LAK run on CrTeO₆ (P4/mmm) finished: density of states within about 0.2 eV of the Fermi level = 0.227 states/eV per atom
DFT-HSE06 run on iron cobalt germanide FeCo₃Ge (Cmcm), at a pressure of 2 GPa finished: density of states within about 0.2 eV of the Fermi level = 0.145 states/eV per atom, spin polarisation near the Fermi level = 52.07 %, largest spin moment on one atom = 3.250 μB
DFT-r2SCAN run on CaCu6Ge2 (P4/mmm) finished: density of states within about 0.2 eV of the Fermi level = 0.271 states/eV per atom, shear modulus (Hill average) = 43.65 GPa, Young's modulus (Hill average) = 114.9 GPa, elastic constant C11 = 189.2 GPa, elastic constant C12 = 26.98 GPa, elastic constant C13 = 87.85 GPa
DFT-PBEsol run on strontium titanium boride SrTiB₄ (P6/mmm) finished: density of states within about 0.2 eV of the Fermi level = 0.335 states/eV per atom